Simulation summary

IrPtSi (F-43m) by DFT (PBE) -> volume 15 Å³/atom
AgCu2VSe4 (P-42m) by hybrid DFT (HSE06) -> calculated least direct gap 1.94 eV
EuLu2ZnAl2 (I4/mmm) by DFT (r2SCAN) -> shear modulus 36 GPa, Young's modulus 89 GPa
CuAlSi2O6 (C2/c) by DFT (r2SCAN) -> formation energy -2.6 eV/atom
RaBa3Ta2O9 (P-6) by TASK -> calculated excess of the least direct gap over the band gap in TASK 0.03 eV
LiAl(SO4)2 (P1) by hybrid DFT (HSE06) -> calculated least direct gap 8.42 eV
EuMn2As2 (P-3m1) by DFT (r2SCAN) -> bulk modulus 57 GPa
RaCl2 (Fm-3m), no spin by rev-vdW-DF2 -> formation energy -2.7 eV/atom